Simulation summary

Calculations on a surface O atom (bonded to 3 Hf, and to C of the adsorbate; 3.0 Å below the adsorbate-free surface's top heavy atom) beside intact adsorbed hexafluoroacetylacetone (enol) on F-terminated amorphous HfO2 (6.7 F nm⁻²) (adsorbate coverage of 0.84 per nm²) with r²SCAN ΔSCF on r²SCAN+rVV10 geometries (remark: its lab check passed, but had no case like this; one small patch, and a learned potential made the glass; the surface is metastable, as it has a lower form; a bond of the surface opens) yield an O 1s BE (vs. E_vac of the adsorbate-free surface, one-point calibration to experiment) of 537.39 eV, an O 1s CLS relative to the substrate component of 1.76 eV, a ΔBE_initial(O 1s) vs. substrate peak of 1.38 eV and a ΔBE_final(O 1s) vs. substrate peak of 0.38 eV.
Calculations on a surface O atom (bonded to H and Si; donating an H bond to N; 1.2 Å below the adsorbate-free surface's top heavy atom) beside reacted NH3 (split into CH5N (with CH3 from the slab, with no bond to the surface) and H (on O)) on α-cristobalite SiO2(101) with 4.9 OCH3 per nm² (coverage 0.61 per nm²) with PBEsol ΔSCF on r²SCAN+rVV10 geometries (remark: its lab check passed, but had no case like this; other products may be lower) yield an O 1s BE (vs. E_vac of the adsorbate-free surface, one-point calibration to experiment) of 536.04 eV and an O 1s CLS relative to the substrate component of -0.82 eV.
Calculations on an O atom (in Cl2HHfO; bonded to H and Hf, and to Zr of the surface) of the adsorbed product of the step O-HfCl3* + H2O → O-HfCl2(OH)* + HCl (earlier: HfCl4 binds at O-H and loses Cl as HCl) on ZrO2(001) (monoclinic, hydroxylated, bridging OH at 7.5 nm⁻²) (adsorbate coverage of 0.93 per nm²) with r²SCAN ΔSCF on r²SCAN+rVV10 geometries (remark: its lab check passed, but had no case like this; the product may have lower forms) yield an O 1s BE (vs. E_vac of the adsorbate-free surface, one-point calibration to experiment) of 537.02 eV, an O 1s CLS relative to the substrate component of 2.00 eV, a ΔBE_initial(O 1s) vs. substrate peak of 0.68 eV and a ΔBE_final(O 1s) vs. substrate peak of 1.32 eV.
Calculations on an O atom (bonded to C, and to Al of the surface) of intact adsorbed hexafluoroacetylacetone (enol) on F-terminated amorphous Al2O3 (7.2 F nm⁻²) (adsorbate coverage of 0.90 per nm²) with PBEsol ΔSCF on r²SCAN+rVV10 geometries (remark: its lab check passed, but had no case like this; one small patch, and a learned potential made the glass; the surface is metastable, as it has a lower form) yield an O 1s BE (vs. E_vac of the adsorbate-free surface, one-point calibration to experiment) of 539.29 eV and an O 1s CLS relative to the substrate component of 1.55 eV.